According to r²SCAN, Sr2AgRuO6 (space group R3) has a root mean square atomic displacement (Ag, ∥ c, 298 K) of 0.092 Å, a u_rms,⊥c(Ag, 298 K) of 0.093 Å, a root mean square atomic displacement (Sr, ∥ c, 298 K) of 0.115 Å, a u_rms,⊥c(Sr, 298 K) of 0.114 Å, a root mean square atomic displacement (Ru, ∥ c, 298 K) of 0.080 Å and a u_rms,⊥c(Ru, 298 K) of 0.081 Å.

According to r²SCAN+rVV10, tetragonal Cs2IrBrCl5 (space group I4mm, #107) has a ⟨q_Bader⟩(Cs) of 0.87 e, a ⟨q_Bader⟩(Ir) of 1.19 e, a ⟨q_Bader⟩(Br) of -0.39 e and a ⟨q_Bader⟩(Cl) of -0.51 e.

At the r²SCAN level, a single sulfur impurity atom in A15 W (remark: it replaces W) shows an enthalpy of solution from the pure element of 2.10 eV and a solute-induced volume change of -1.9 Å³ per solute atom.

At the r²SCAN+rVV10 level, monoclinic Rb2PaSnTe4 (space group P2/m, #10) shows a net spin moment of 0.00 Bohr magnetons per atom.

At the r²SCAN level, the 197Au Mössbauer parameters of orthorhombic NbRuAu (space group Cmcm, #63) shows an Au Mössbauer ΔEQ of -0.38 mm/s, an EFG Vzz (Au) of -3.13 ×10²¹ V/m² and an asymmetry parameter η of the Au EFG tensor of 0.93.

At the r²SCAN level, orthorhombic PrIr2B2 (space group Fddd, #70) shows an EFG Vzz (Ir) of 21.6 ×10²¹ V/m², an asymmetry parameter η of the Ir EFG tensor of 0.54, an Ir NQCC (absolute value) of 426 MHz and a highest NQR transition frequency for Ir of 223 MHz.

According to r²SCAN, tetragonal Ir2MoGa (space group P4/mmm, #123) has an EFG Vzz (Ir) of 12.7 ×10²¹ V/m², an asymmetry parameter η of the Ir EFG tensor of 0.00, an Ir NQCC (absolute value) of 251 MHz and a highest NQR transition frequency for Ir of 126 MHz.

According to HSE06 + SOC, holes in the valence band of tetragonal SrLa4ON4 (space group I4/m, #87) has a highest power factor normalised by the relaxation time at room temperature of 24 ×10¹⁰ W/(m K² s), a highest power factor normalised by the relaxation time at 600 K of 48 ×10¹⁰ W/(m K² s) and a highest power factor normalised by the relaxation time at 900 K of 78 ×10¹⁰ W/(m K² s).

At the r²SCAN level, BaLa2Pt (space group R3m) shows a cell volume per atom of 41.7 Å3/atom.

According to r²SCAN+rVV10, Os(0001)/LiAlO2(100) has an interfacial distance of 2.08 Å.

At the r²SCAN + SOC level, free carriers (electrons) in 2H delafossite AgAlO2 shows a Seebeck coefficient at room temperature and a carrier concentration of 1e+21 cm⁻³ of -24 μV/K.

At the r²SCAN level, hexagonal Tm3Co11B4 (space group P6/mmm, #191) shows a ρλ product along the least favorable axis of 21.8 ×10⁻¹⁶ Ω m² and a transport spin polarization of 43 %.